Calculated properties

DFT (r2SCAN) gives the Mo interstitial in alpha-Al<sub>2</sub>O<sub>3</sub> in R-3c, No. 167 (total spin moment of 2 μB in the +4 charge state and 3 μB in the +3 charge state) (remark: the same atoms are lower as another defect; an unsure charge correction; such energies were too low in their lab check) a vertical emission energy for radiative electron capture at charge state +4 of 5.31 eV and an optical ionization energy (vertical) for hole detrapping from charge +4 of 1.84 eV.

HISS predicts that Sb substituting for Hf in HfZrO<sub>4</sub> in Pc, No. 7 (total spin moment of 1 μB in the 0 charge state and 0 μB in the -1 charge state) (remark: one charge is never the lowest (negative U); the host also self-traps holes; such values missed their lab check) has a vertical photoluminescence energy for hole capture at charge -1 of 2.23 eV and an optical ionization energy (vertical) for hole detrapping from charge 0 of 4.86 eV.

HISS predicts that the O vacancy neighboring Ca substituting for Hf in baddeleyite-type HfO<sub>2</sub> (3-fold Hf-coordinated O site, mean distance 2.08 Å, total magnetic moment 0 μB for q = +2 and 1 μB for q = +1, metastable configuration for q = +1) (remark: one charge is never the lowest (negative U); the host also self-traps holes; such values missed their lab check) has a vertical photoluminescence energy for hole capture at charge +1 of 3.24 eV and an optical ionization energy (vertical) for hole detrapping from charge +2 of 5.77 eV.

HISS gives an Al-on-N antisite defect in w-AlN (total spin moment of 1 μB in the -1 charge state and 0 μB in the -2 charge state) (remark: such values missed their lab check) a vertical emission energy for radiative electron capture at charge state -1 of 0.66 eV, an E<sub>opt</sub> (vertical), electron photoionization to the conduction band from charge -2 of 2.09 eV, a vertical photoluminescence energy for hole capture at charge -2 of 4.53 eV and an optical ionization energy (vertical) for hole detrapping from charge -1 of 5.95 eV.

DD-r²SCAN gives Fe substituting for Ga neighboring Al substituting for Ga in wurtzite GaN in P6<sub>3</sub>mc, No. 186 (total spin moment of 5 μB in the 0 charge state and 4 μB in the -1 charge state) (remark: such values missed their lab check) a vertical emission energy for radiative electron capture at charge state 0 of 0.09 eV, an E<sub>opt</sub> (vertical), electron photoionization to the conduction band from charge -1 of 1.22 eV, a vertical photoluminescence energy for hole capture at charge -1 of 2.47 eV and an optical ionization energy (vertical) for hole detrapping from charge 0 of 3.60 eV.

hybrid DFT (HSE06) predicts that Cr on La's site in hexagonal La2O3 in P-3m1 (net spin 4 μB at charge -1 and 5 μB at charge -2, in a metastable form at charge -1) (remark: one charge is never the lowest (negative U); the spin is unsure; the host also self-traps holes; such energies were too low in their lab check) has a vertical photoluminescence energy for hole capture at charge -2 of 2.81 eV.

DFT (r2SCAN) gives Au on Zr's site in monoclinic ZrO2 in P21/c (net spin 0 μB at charge +1 and 1 μB at charge 0) (remark: one charge is never the lowest (negative U); such energies were too low in their lab check) a vertical emission energy for radiative electron capture at charge state +1 of 0.69 eV.

DFT (r2SCAN) gives Mg on Si's site next to interstitial Li in alpha-quartz SiO2 in P3221 (net spin 2 μB at charge +1 and 1 μB at charge 0) (remark: the spin is unsure; such energies were too low in their lab check) a vertical emission energy for radiative electron capture at charge state +1 of 5.60 eV and an optical ionization energy (vertical) for hole detrapping from charge +1 of 1.01 eV.

DD-r²SCAN gives the C vacancy neighboring B substituting for C in 4H-SiC (C_k–C_k site pair, M(q = 0) = 1 μ_B, M(q = -1) = 0 μ_B) (remark: a lower electronic state was found; such values missed their lab check) a vertical emission energy for radiative electron capture at charge state 0 of 0.57 eV, an E<sub>opt</sub> (vertical), electron photoionization to the conduction band from charge -1 of 2.01 eV, a vertical photoluminescence energy for hole capture at charge -1 of 1.50 eV and an optical ionization energy (vertical) for hole detrapping from charge 0 of 2.93 eV.